Simulation summary

crystal & space group & case & functional & remark & result \\
\hline
non-crystalline In–Ga–Zn oxide with [In]:[Ga]:[Zn] = 1:1:2 & - & Zn atom (bonded to 4 O; 3.86 Å from the defect) at an O vacancy (charge 0; the missing O was bonded to 1 In and 2 Ga; nearest metals Ga at 1.5 Å, Ga at 1.6 Å, In at 2.3 Å, Zn at 3.1 Å and Ga at 3.4 Å) & HSE06 on r2SCAN geometries & such values missed their lab check; a learned potential made the glass & ⁶⁷Zn NQCC (C_Q) -23.0 MHz \\
AlN(0001), with NH2 on three in four of the top Al atoms and NH3 on the rest & - & reaction Mo(C6H6)2 → Mo(C6H6)* + C6H6, 1.00 nm² cell, gas at 10 Pa & transition-state theory on r2SCAN+rVV10 & this method missed its lab check on sticking probabilities; a lower path may exist; an upper limit; from a constrained structure, not a true saddle; the polar slab has an unscreened field; with estimated vibrations & Arrhenius activation energy of the reaction from the adsorbed state at 250 °C 2.27 eV; log10 of the pre-exponential factor for the reaction from the adsorbed state in s⁻¹ at 250 °C 12.0; decadic logarithm of the rate coefficient in s⁻¹ for reaction out of the adsorbed state at 250 °C -9.9 \\
4H-SiC & P63mc & Ga on C's site, 4H polytype, hexagonal (h) C site, charge +1, 2 unpaired electrons, no free-carrier scattering, averaged over directions & PBEsol (partly with r2SCAN force constants) + T-matrix and Boltzmann transport & the same calculation in r2SCAN missed its lab check on dopants that give free carriers; the defect's scattering is probably a little low; leaves out scattering by the defect's spin or reorientation; from a small supercell, whose images affect the defect strongly; sensitive to a small gap between the defect's levels & κ$_{lat}$(300 K) at a defect concentration of 1×10¹⁷ cm⁻³ 419 W m⁻¹ K⁻¹; κ$_{lat}$(300 K) at a defect concentration of 1×10¹⁸ cm⁻³ 380 W m⁻¹ K⁻¹; phononic thermal conductivity at 300 K with 1 × 10¹⁹ defects per cubic centimetre 267 W m⁻¹ K⁻¹; κ$_{L}$ at 300 K with 1 × 10²⁰ defects/cm³ 124 W m⁻¹ K⁻¹ \\
vacancy of Mo beside an adatom of H in free-standing monolayer 2H-MoSe$_{2}$ & - & - & HSE & such sites, shapes and spins missed their lab check & height of the H atom above the outermost atomic plane (q = 0) 1.20 Å; H Bader charge, charge state 0 -0.09 e; separation between the H atom and its closest neighbour, Se, for q = -1 1.49 Å; height of the H atom above the outermost atomic plane (q = -1) 1.16 Å; H Bader charge, charge state -1 -0.10 e; separation between the H atom and its closest neighbour, Se, for q = -2 1.49 Å \\